Within DFT-HSE06, the complex formed by a Nb-for-Hf substitution and H in an interstitial position in monoclinic hafnium dioxide (charge +1, spin 1/2, about C1 symmetry, nucleus: Nb with 7 O at 2.05 to 2.20 Å and 1 H at 2.33 Å, part of the defect and with the most spin) (remark: transition-metal guests' couplings missed their lab check; much of the isotropic part may be the PAW potential's error; the PAW potential put a test molecule's isotropic part far off; the orbital term is left out, and may be large) is found to have a smallest-magnitude ⁹³Nb A-tensor eigenvalue of -133 MHz, a principal component of A(⁹³Nb) with the second-largest absolute value of -191 MHz, a principal component of A(⁹³Nb) with the largest absolute value of -470 MHz and a core-polarization contribution to the ⁹³Nb isotropic hyperfine coupling constant of -49.3 MHz.